Calculated properties

Formula; Symmetry; Method; Result
Ti2CrNi; P4/mmm; r2SCAN; average interband ε₂ between 800 and 2500 nm 34
Ba3Pd4Al2; C2/m; r2SCAN; "Ba 5p electron count per atom (filled states) 6.0; normalized first moment of the occupied Ba 5p projected density of states about E_F -14.00 eV; Pd 4d electron count per atom (filled states) 9.5; normalized first moment of the occupied Pd 4d projected density of states about E_F -3.10 eV; Al 3p electron count per atom (filled states) 2.4; normalized first moment of the occupied Al 3p projected density of states about E_F -2.46 eV"